First-principles data

crystal & space group & case & functional & result \\
\hline
CdAlBiTe & No. 160 & temperature: 300, mass of: Al, mass: 115.0 & Boltzmann equation in r2SCAN, with Al's mass set to 115 & orientation-averaged phonon thermal conductivity at 300 K from the Boltzmann transport equation using r²SCAN and a modified mass for one element 6.50 W/(m K); maximum directional κL at 300 K from the r2SCAN phonon Boltzmann transport equation with one element's mass modified 6.77 W/(m K); lowest directional κL at 300 K (r2SCAN, phonon BTE, mass of one element altered) 5.96 W/(m K); κ_lat anisotropy ratio (max/min) at 300 K from the r2SCAN phonon BTE with mass substitution on a single element 1.14; orientationally averaged lattice thermal conductivity κl at 300 K with monoisotopic elements and mass substitution on one species (Peierls–Boltzmann equation, r2SCAN) 6.56 W/(m K); average phonon linewidth-to-frequency ratio at 300 K from the r2SCAN Boltzmann transport equation with the mass of one element modified 1.30 % \\
Sr2Pd2Au15 & No. 166 & - & phonons alone in r2SCAN, at 300 K & r2SCAN electron mean free path at 300 K 12.2 nm \\